First-principles data

Compound, Space group, Method, Result
L10 CuAu, P4/mmm, r2SCAN meta-GGA, electric field gradient (EFG) V_zz at copper nuclei -0.79 ×10²¹ V/m²; Cu quadrupolar asymmetry parameter η_Q 0.00; Cu quadrupolar coupling constant C_Q (absolute value) 4.18 MHz; highest nuclear quadrupole resonance frequency of copper 2.09 MHz
cubic BaRhSn, P2₁3, r2SCAN meta-GGA, electric field gradient (EFG) V_zz at tin nuclei 20.2 ×10²¹ V/m²; Sn quadrupolar asymmetry parameter η_Q 0.00
monoclinic C₁₈H₈F₆N₂, P2₁/c, r2SCAN+rVV10, electric field gradient (EFG) V_zz at nitrogen nuclei -8.44 ×10²¹ V/m²; N quadrupolar asymmetry parameter η_Q 0.12; N quadrupolar coupling constant C_Q (absolute value) 4.17 MHz; highest nuclear quadrupole resonance frequency of nitrogen 3.25 MHz
orthorhombic BaGa₂Te₄, Cccm, r2SCAN+rVV10, electric field gradient (EFG) V_zz at barium nuclei 3.70 ×10²¹ V/m²; Ba quadrupolar asymmetry parameter η_Q 0.35; Ba quadrupolar coupling constant C_Q (absolute value) 21.1 MHz; highest nuclear quadrupole resonance frequency of barium 10.8 MHz; electric field gradient (EFG) V_zz at gallium nuclei -0.73 ×10²¹ V/m²; Ga quadrupolar asymmetry parameter η_Q 0.36